1. Sn2SSeTe2 [#156], (0001)-plane biaxial strain: -2%: r2SCAN+rVV10 mean atomic volume 27.6 A^3/atom
2. FeCuC5N6O [I4mm], +2.4% biaxial strain in the (001) plane: DFT-HSE06 (remark: without LO-TO splitting) top zone-centre optical mode 2303 cm⁻¹